rev-vdW-DF2//r2SCAN+rVV10 predicts that the reaction O-H* + ZrCl4 → O-ZrCl3* + HCl (first ligand exchange) on hydroxylated bixbyite In<sub>2</sub>O<sub>3</sub>(111) at a bridging-OH density of 3.4 nm⁻² (in-plane supercell area of 1.78 nm²) (remark: r2SCAN+rVV10 missed its lab check on barriers; no saddle was found) has an activation energy E<sub>a</sub> measured from the adsorbed state of 2.00 eV.

LC-ωPBE-D3(BJ)/SMD//B3LYP-D4 gives the aqueous oxidation of the Si-Si bond of SiH2(NH2)-SiH3 (a cluster model of silicon-rich nitride) by peracetic acid (3 further explicit waters, etchant at 1 mol/L, multistep oxidation) (remark: this method missed its lab check; probably overstates the barrier, as another protonated group would leave first) a Gibbs free energy of activation ΔG‡ at 25 °C for the greatest climb from the reactants or any previously reached minimum of 63.5 kJ mol⁻¹ and a log₁₀(k<sub>TST</sub>/s⁻¹) per bond (25 °C, [etchant] = 1 M) of 1.7.

RPBE on r2SCAN geometries predicts that Rh migration by the vacancy mechanism in Ni3Si (space group Pm-3m) (on Ni's site, paired with a vacancy of Ni) (remark: not checked against measurements; an upper bound; activation energies built on it missed their lab check) has an E<sub>m</sub> (3D) of 1.02 eV and an E<sub>saddle</sub>,max (solute hops) − E<sub>min</sub> (solute–vacancy pair) of 0.92 eV.

r2SCAN+rVV10 predicts that a loss peak (mostly the O-H stretch of weakly hydrogen-bonded OH bonded to two Al and Hf) in the infrared difference spectrum (after less before, reacting groups only, field normal to the surface, 20 cm-1 line width) of the step O-H* + (O)2HfCl2* → (O)3HfCl* + HCl (earlier: HfCl4 binds at O-H and loses Cl as HCl, then the grafted group loses Cl as HCl to another O-H) on hydroxylated alpha-Al<sub>2</sub>O<sub>3</sub> (0001) carrying 15.3 × 10¹⁴ bridging OH/cm² (in-plane cell area of 1.4 nm²) (remark: such values missed their lab check in r2SCAN+rVV10; the product may have lower forms) has a harmonic vibrational wavenumber ν̃ of 3657 1/cm.

DD-PBE0 on HSE06 geometries gives Al on Zr's site next to a vacancy of O in monoclinic ZrO2 (space group P21/c) (charge 0, spin 1/2, on the O site with 3 Zr at a mean 2.09 Å, about C1 symmetry, nucleus: Zr with 6 O at 2.04 to 2.29 Å, 3.45 Å from the atom with the most spin) (remark: hardly checked against measurements for such a metal; much of the isotropic part may be the PAW potential's error; the isotropic part is numerically unsure by about 3 MHz; the orbital term is left out, and may be large; the isotropic part lacks core polarization) an a<sub>iso</sub>(⁹¹Zr) of -48.8 MHz.

PBE0-D3(BJ)/SMD//B3LYP-D4 predicts that aqueous-phase acidic Si–F hydrolysis with H<sub>3</sub>O⁺ in a Si(SiH<sub>3</sub>)<sub>3</sub>–F cluster representing silicon after halogen etching (1 M etchant, +2 explicit H2O, direct reaction, no adduct formed) (remark: this method missed its lab check; probably too high, as the hydronium must stay beside the bond) has a Gibbs free energy of association of the separated reactants into the reactant complex at 25 °C of 28.5 kJ mol⁻¹, a ΔG‡ relative to separated reactants (Si-O forming, Si-F breaking, H transfer, 25 °C) of 81.1 kJ mol⁻¹ and a ΔG(separated reactants → product complex) at 25 °C of 59.4 kJ mol⁻¹.

r2SCAN with HSE06 band edges gives Rh on Al's site in CuAu-ordered GaAlAs2 (space group P-4m2) (an ordered alloy) (remark: less sure for a partly filled d or f shell) a (+1/0) charge transition level above the VBM of 0.57 eV, a (+1/0) charge transition level below the CBM of 1.28 eV, a (0/-1) charge transition level above the VBM of 0.97 eV and a (0/-1) charge transition level below the CBM of 0.88 eV.

ωB97M-V/C-PCM//B3LYP-D4 gives the aqueous oxidation of the Si-Sb bond of SiH2(OH)-SbH2 (a cluster model of antimony-doped silicon) by H2O2 with HF (3 further explicit waters, etchant at 1 mol/L, its parts already together, one-step oxidation) (remark: this method missed its lab check) a Gibbs free energy of association of the separated reactants into the reactant complex at 25 °C of 22.4 kJ mol⁻¹, a ΔG‡ relative to separated reactants for Si-O bond formation, Sb-O bond formation, Si-Sb bond breaking, O-O bond breaking and 3 H transfers, 25 °C of 94.4 kJ mol⁻¹ and a ΔG(separated reactants → product complex) at 25 °C of -426.9 kJ mol⁻¹.

rev-vdW-DF2 predicts that CH<sub>3</sub>O adlayer/Al-terminated D0₂₃-ZrAl<sub>3</sub>(110) (in-plane cell area 1.47 nm²) (remark: not checked against measurements; the surface itself rearranges; at best metastable in rev-vdW-DF2; may be far too high, as forms that rebuild the surface were set aside) has a coverage-dependent average formation energy per adsorbate, θ = 12.2 nm⁻², relative to CH<sub>4</sub>, H<sub>2</sub>O and H<sub>2</sub> in the gas phase of 0.03 eV and a coverage-dependent average formation energy per adsorbate, θ = 16.3 nm⁻², relative to CH<sub>4</sub>, H<sub>2</sub>O and H<sub>2</sub> in the gas phase of 0.98 eV.

DFT-HSE06 predicts that the point defect Ti<sub>i</sub> in ordered ZnSe<sub>0.25</sub>S<sub>0.75</sub> (space group P-43m) (ordered alloy) (remark: a lower state may be missing; this method missed its lab check on levels) has an emission bandwidth at 300 K for hole capture by a center of charge +1 of 0.30 eV.

optB88-vdW on rev-vdW-DF2 geometries gives an ordered monolayer of the alcohol C4H10O (R-OH → RO* + ½ H2, R = butyl) on bare Rh(111) (remark: this kind of calculation missed its lab check) a grafting density giving the lowest per-molecule energy (of 4.02, 4.6 and 5.36) of 4.02 molecules/nm².

transition-state theory on RPBE//r2SCAN+rVV10 gives the reaction O-Pd(acac)* + H2 → O-PdH* + Hacac (co-reactant's ligand exchange; following O-H* + Pd(acac)2 → O-Pd(acac)* + Hacac; the grafted Pd is bonded to one O and one OH of the surface) on α-cristobalite SiO<sub>2</sub>(101) with a single-silanol density of 4.9 nm⁻² (in-plane supercell area of 1.63 nm²) (remark: r2SCAN+rVV10 missed its lab check on barriers) a log10(r/s⁻¹) per free site from the gas at 1 Torr and 100 °C of -14.2, a log10(r/s⁻¹) per free site from the gas at 1 Torr and 200 °C of -10.3, a log10(r/s⁻¹) per free site from the gas at 1 Torr and 300 °C of -7.9 and a log10(r/s⁻¹) per free site from the gas at 1 Torr and 400 °C of -6.1.